1. Si (elemental silicon) in Fd3̄m, periodically ordered alloy containing 1 B_Si per 32 Si lattice sites, I4̄3m Si₃₁B cell, zero net charge, (111)[112̄] shear deformation with all other strains free to relax: r2SCAN volume change (at 21% shear strain) -1.4 %, volume change (at 24.5% shear strain) -2.1 %, volume change (at 28% shear strain) -2.8 %, volume change (at 31.5% shear strain) -3.6 %, volume change (at 35% shear strain) -4.6 %
2. amorphous 10:1:1 indium-gallium-zinc oxide, In atom (bonded to 6 O; to 5 O without the defect; 2.76 Å from the defect) at interstitial H (charge -1; as a hydroxyl; nearest metals In at 2.5 Å, In at 2.6 Å, In at 2.8 Å, In at 2.8 Å and Zn at 3.4 Å): HSE06 on r²SCAN geometries (remark: such values missed their lab check, which had only other elements; a learned potential made the glass; it may ionize in a larger cell; metals trap two of the electrons, and in HSE06 such forms are almost never as stable as charge +1; the sign means little, as η is near 1) quadrupole coupling C_Q of ¹¹⁵In 159 MHz
3. CH₃C(C)N* on Al/Ni-terminated NiAl(110): rev-vdW-DF2 net Bader charge on the adsorbate -2.14 e, work function change on adsorption (one adsorbate per 0.94 nm²) -0.47 eV, highest harmonic wavenumber of the adsorbate 3032 cm-1
4. low-density amorphous InGaZnO₄ (5.24 g/cm³), In atom (bonded to 4 O at 2.00 to 2.14 Å), quenched structure 7, no defects: r²SCAN with semicore states (remark: such values missed their lab check, which had only other elements; a learned potential made the glass) quadrupole coupling C_Q of ¹¹⁵In 323 MHz